Simulation summary

Crystal, Symmetry, System, Method, Result
triclinic CrGe2F6, P-1, "2D sheet, 1L nanosheet", r2SCAN+rVV10, largest single-site spin moment (m_max) 3.325 μ_B
tetragonal Sc4FeCo3(100) surface, I4/mmm, 6.5 Å thin film, HISS, average DOS within approximately ±0.2 eV of the Fermi level 0.352 states/eV per atom; largest single-site spin moment (m_max) 2.759 μ_B
rhombohedral Pb3SnS4(10-10) surface, R-3m, 4.8 Å thin film, PBEsol, electron affinity χ 4.18 eV
orthorhombic CaRhZn(110) surface, Pnma, 11.1 Å thin film, r²SCAN, surface energy σ 1.26 J/m2
tetragonal ScNiCu, I4mm, "Pt dopant on a Cu site, site fraction 1/9", HSE06, ΔE_sub -1.46 eV
tetragonal RuPtNi2(100) surface, I-4m2, 5.4 Å thin film, HSE06, vacuum work function 5.17 eV
orthorhombic HfZr4CN4, Imm2, -, HSE06, calculated band gap 0.00 eV
monoclinic AgTl2CrCl6, C2/m, -, r2SCAN+rVV10, largest single-site spin moment (m_max) 2.826 μ_B
tetragonal MoIr3Al2, P4/mmm, -, r²SCAN, average DOS within approximately ±0.2 eV of the Fermi level 0.252 states/eV per atom
Pb8Se5Te3, C2/m, "Sb substituting for Te (site 1 of 2), 1 in 9", PET-MAD-S 1.6 (machine-learned potential), ΔE_sub 0.94 eV
rhombohedral CuGeAsS(11-20) surface, R3m, 9.6 Å thin film, PBEsol, IP 4.87 eV
tetragonal Mo3B2, P4/mbm, -, vdW-DF-cx, average DOS within approximately ±0.4 eV of the Fermi level 0.530 states/eV per atom